First-principles data

With DFT (LDA), we obtain for trigonal Br1 Cl2 Cs3 in P-3m1, #164 a mixing energy relative to CsCl and CsBr in the Pm-3m structure of 7.194 meV atom⁻¹.